DFT results

Q: What does r2SCAN+rVV10 give for orthorhombic YMo4N5 (Pmma)?
A: The V/N is 12.0 Å3/atom.